DFT results

crystal; symmetry; functional; bulk modulus K [GPa]
intermetallic Co3Ni4Pt; P-6m2; r2SCAN meta-GGA; 223